* 4H-silicon carbide, Cl_C, 4H polytype, charge +3, C3v symmetry, atom: the defect's Cl, with 4 Si as neighbours: HSE06 at r²SCAN's lattice single-atom (Einstein) wavenumber (stiffest axis, with all other atoms held) 296 cm-1